Calculated properties

Formula & Symmetry & Functional & Modulus of rigidity (G) [GPa] & Young's modulus [GPa] \\
\hline
manganese nitride (MnN) & #216 & r2SCAN meta-GGA & 38 & 107 \\